Simulation summary

Calculations on Lu1 N6 W2 Y1 [C2/c, no. 15] with optB88-vdW (remark: doubtful: it includes the strain energy of another functional's geometry) yield an energy of mixing from YWN3 and LuWN3 in the C2/c structure of 12.38 meV/atom.